Simulation summary

[DFT-r2SCAN] Ag5Ba2BiS3Se3 (Cm): hole mass (harmonic mean over directions) = 1.000 m_e, highest zone-centre vibration of the computed cell = 296.3 cm⁻¹, energy of mixing from Ba2Ag5BiS6 and Ba2Ag5BiSe6 in the C2/m structure = 7.01 meV/atom
[vdW-DF2] ordered Mg0.8Zn0.2Te (R3m): hole mass (harmonic mean over directions) = 0.326 m_e